Calculations on a lone Au adatom on free-standing phosphorene-like (puckered) monolayer GeSe with rev-vdW-DF2 (remark: not checked against measurements) yield a binding energy of the free neutral atom to the sheet (positive if bound) of 1.61 eV. Calculations on Li_ad on free-standing ML InSe with HSE06 hybrid DFT (remark: depends on the cell's size; not checked against measurements) yield a binding energy of the free neutral atom to the sheet (positive if bound) of 1.70 eV.